1. reduced-density amorphous InGaZnO4 (ρ = 5.24 g cm⁻³), O atom (bonded to 1 In, 1 Ga and 2 Zn; 3.45 Å from the defect) at an O vacancy (charge 0; the missing O was bonded to 1 Ga and 3 Zn; nearest metals Ga at 1.6 Å, Zn at 1.7 Å, Zn at 2.5 Å, Zn at 2.6 Å and Zn at 3.7 Å): HSE06 on r2SCAN geometries (remark: such values missed their lab check; a learned potential made the glass) ¹⁷O quadrupole coupling constant (C_Q) -2.17 MHz
2. amorphous Ga2O3, O atom (of a hydroxyl; neighbours Ga at 1.84 Å (which has 4 O), Ga at 1.87 Å (5 O); H at 1.006 Å; 1.01 Å from the defect) at interstitial H (charge +1; as a hydroxyl; nearest metals Ga at 2.3 Å, Ga at 2.4 Å, Ga at 2.4 Å, Ga at 2.8 Å and Ga at 3.0 Å): r2SCAN (remark: such values missed their lab check; a learned potential made the glass) ¹⁷O quadrupole coupling constant (C_Q) 6.52 MHz, quadrupolar asymmetry 0.41
3. amorphous In2O3, O atom (bonded to 3 In; 2.78 Å from the defect) at interstitial H (charge -1; as H on metal; nearest metals In at 1.8 Å, In at 2.0 Å, In at 3.1 Å, In at 3.4 Å and In at 3.4 Å): LAK on r2SCAN geometries (remark: such values missed their lab check; a learned potential made the glass; usually not the lowest form at this charge; includes a lasting rearrangement of the glass) ¹⁷O quadrupole coupling constant (C_Q) 4.70 MHz
4. a-InZnO (In:Zn = 1:3), O atom (bonded to 1 In and 3 Zn; 3.42 Å from the defect) at interstitial H (charge +1; as a hydroxyl; nearest metals Zn at 2.3 Å, Zn at 2.4 Å, Zn at 2.5 Å, Zn at 2.6 Å and Zn at 2.7 Å): LAK on r2SCAN geometries (remark: such values missed their lab check; a learned potential made the glass) ¹⁷O quadrupole coupling constant (C_Q) 1.95 MHz
5. In-Ga-Zn oxide (amorphous, 4:2:3 metal atomic ratio), O atom (bonded to 2 In and 2 Zn; 3.52 Å from the defect) at an O vacancy (charge 0; the missing O was bonded to 3 In and 1 Zn; nearest metals In at 1.8 Å, Zn at 1.8 Å, In at 2.5 Å, In at 3.1 Å and Zn at 3.6 Å): HSE06 on r2SCAN geometries (remark: such values missed their lab check; a learned potential made the glass) ¹⁷O quadrupole coupling constant (C_Q) 3.22 MHz
6. In-Ga-Zn oxide (amorphous, 1:1:2 metal atomic ratio), O atom (bonded to 1 In, 1 Ga and 2 Zn at 1.85 to 2.21 Å), defect-free, quenched sample 1: LAK on r2SCAN geometries (remark: such values missed their lab check; a learned potential made the glass) ¹⁷O quadrupole coupling constant (C_Q) 3.38 MHz
7. In-Ga-Zn oxide (amorphous, 3:1:2 metal atomic ratio), O atom (bonded to 3 In and 1 Ga; 2.81 Å from the defect) at interstitial H (charge -1; as H on metal; nearest metals Zn at 1.6 Å, Zn at 1.7 Å, Ga at 3.1 Å, In at 3.3 Å and In at 3.3 Å): r2SCAN (remark: such values missed their lab check; a learned potential made the glass; usually not the lowest form at this charge) ¹⁷O quadrupole coupling constant (C_Q) 3.80 MHz, quadrupolar asymmetry 0.47
8. In-Ga-Zn oxide (amorphous, 5:1:3 metal atomic ratio), O atom (bonded to 1 In and 2 Ga; to 1 In, 2 Ga and 1 Zn without the defect; 2.67 Å from the defect) at an O vacancy (charge +2; the missing O was bonded to 3 In and 1 Zn; nearest metals In at 2.3 Å, In at 2.3 Å, Zn at 2.6 Å, In at 2.6 Å and In at 3.7 Å): HSE06 on r2SCAN geometries (remark: such values missed their lab check; a learned potential made the glass) ¹⁷O quadrupole coupling constant (C_Q) 4.68 MHz